First-principles data

A (11-20)-oriented surface of bismuth scandate (BiScO3) (space group R3c) was studied in r²SCAN (remark: perhaps lowered by a distortion), where its surface energy per unit area equals 1.1 J/m². VNb3Gd12O28 (space group C2/m) was studied in HSE, where its computed energy band gap equals 3.1 eV. The (11-20) surface of ZrNiAl (space group P-62m) (no spin) was studied in r²SCAN, where its surface energy per unit area equals 2.1 J/m². thallium indium disulfide-III was studied in r²SCAN, where its heat of formation equals -0.7 eV atom⁻¹.